Calculated properties

According to r²SCAN, LaCu5P3 (Cmcm) has an interband part of Im ε(ω) at a photon energy of 0.5 eV of 28, an interband part of Im ε(ω) at a photon energy of 0.75 eV of 16, an interband part of Im ε(ω) at a photon energy of 1 eV of 13, an interband part of Im ε(ω) at a photon energy of 1.25 eV of 15, an interband part of Im ε(ω) at a photon energy of 1.5 eV of 18 and an interband part of Im ε(ω) at a photon energy of 2 eV of 18.